DFT results

Q: What does r²SCAN give for K4Sn4As2BiSb (space group I4mm)?
A: The formation energy is -0.26 eV/atom.